Computed values

r2SCAN+U predicts that YFe2O5 [Cmc21] has a largest atomic moment of 3.88 μB, a magnetisation of 0.00 T and a lead of parallel spins over the best other order of -53 meV per magnetic atom.
r2SCAN+D4 predicts that Ra2PO2N2H [P212121] has a shear modulus of 30 GPa and a Young's modulus of 79 GPa.
r2SCAN+rVV10 gives Ta2Co2GaSb (2 0 1) [P-4m2] (no spin) (remark: may be polar) a surface energy of 2.7 J/m².
r2SCAN gives NdAsO4 (neodymium orthoarsenate) [P21/c] (remark: 4f moments left out) a net moment of 0.0 μB per atom.
r2SCAN+rVV10 gives HgSbTeF7 [P-1] a density of 5.89 g/cm³, an energy above competing phases of 50 meV/atom, a cohesive energy of 3.32 eV/atom and a states at Fermi level of 0.03 per eV per atom.
r2SCAN gives ThCoGeN [P4/nmm] a bulk modulus of 95 GPa.
As measured, CdSe (P63mc) has a band gap of 1.74 eV (hexagonal). HSE06+D3 predicts that hexagonal cadmium(II) selenide has a theoretical band gap of 1.6 eV.
r2SCAN+rVV10 predicts that Na6HgTe3 [P4/nmm] has an energy of formation of -1.0 eV per atom.
HSE06 gives In3B7N10 [P-6] a theoretical least direct gap of 0.67 eV and a theoretical band gap with spin-orbit coupling of 0.67 eV.
r2SCAN predicts that KPb7Mo8O32 [P-4] has a theoretical band gap of 0.0 eV.
r2SCAN predicts that Cu2FeGaO4 [P2/m] has a net moment of 0.0 μB per atom.
r2SCAN+rVV10 gives Cs2Mg25H52 [P1] a shear modulus of 23 GPa and a Young's modulus of 58 GPa.
r2SCAN (on a learned potential's structures, which DFT didn't relax again where its forces were small, with any size correction from that potential's own relaxations) gives Bi2O3 (bismuth sesquioxide) [Fd-3m] (ion: Cu, by: interstitial, charge: 1, directions: 1) (remark: here with no correction for the supercell's size) a migration barrier for interstitial Cu⁺ along the easiest path of 1.46 eV.
r2SCAN predicts that the (1 0 0) surface plane of InN (indium mononitride) [P42/mnm] has a surface energy of 1.1 J/m².
the study of adsorption in HSE06+D4 (starting from r2SCAN+rVV10's structures) predicts that the (10-10) surface of Li2PaI6 [P-31c] (slab: large) has an adsorption energy of CO by HSE06+D4 of -0.37 eV.
HSE06 predicts that Ca2BeP2 [Ibam] has a theoretical band gap of 1.5 eV.
r2SCAN predicts that ZnH(OH) [P3m1] has an electronic permittivity by r2SCAN of 3.24.
DD-RSH-CAM with spin-orbit coupling gives NaLaTi2O6 (sodium lanthanum titanate) [Pmn21] a theoretical excess of the least direct gap over the band gap by DD-RSH-CAM of 0.06 eV.
r2SCAN+rVV10 gives Rb3Lu2Sc7Te12 [C2/m] a density of 5.66 g/cm³, an energy above competing phases of 18 meV/atom, a cohesive energy of 4.40 eV/atom and a states at Fermi level of 0.34 per eV per atom.
r2SCAN gives Li4Ca3Si2N6 [C2/m] an electronic permittivity by r2SCAN of 4.61.
r2SCAN gives PrNb2Al20 [Fd-3m] (remark: 4f moments left out) a net moment of 0.0 μB per atom.
r2SCAN+U+rVV10 gives Cs2Ni5Al2O6(AsO4)2 [P-1] a shear modulus of 41 GPa and a Young's modulus of 105 GPa.
r2SCAN+U+rVV10 predicts that Cr9Si2O15(CH3)2(BO3) [P3] has a bulk modulus of 33 GPa.
G0W0 with spin-orbit coupling gives Zn24Se6S17 [Pm] a theoretical band gap of 3.0 eV.
r2SCAN predicts that Hf(CN2)2 (hafnium carbodiimide) [P42/mnm] has an energy of formation of -0.6 eV per atom.
HSE06 predicts that Tl2Mg5Te8 [I-4m2] has a theoretical least direct gap of 0.80 eV.
r2SCAN+rVV10 predicts that BaPdCu [Imma] (remark: with most of the surface rearranged) has a mean surface energy of the equilibrium shape of 0.64 J/m², a share of the equilibrium shape on its main form of face of 24 %, a flatness of the equilibrium shape of 1, an elongation of the equilibrium shape of 1.04, a sphericity of the equilibrium shape of 0.96 and a formation energy of a 5 nm particle of -0.158 eV per atom.
HSEsol gives Be2GaGe2N5 [Cmc21] a volume of 9 Å³ per atom.
r2SCAN gives CoAlGe [Pnma] an energy of formation of -0.2 eV per atom.
r2SCAN+U predicts that Ni4TiO6 [Fddd] has a density of 5.79 g/cm³ and an energy above competing phases of 68 meV/atom.
r2SCAN, against HSE06's band edges gives substitutional As on the Se site (As_Se) in KDySe2 [R-3m] (remark: 4f levels left out) a dopant acceptor level above the valence-band top of 1.14 eV.
r2SCAN gives Sb2SiO5 (1 1 0) [Cmc21] a surface energy of 0.5 J/m².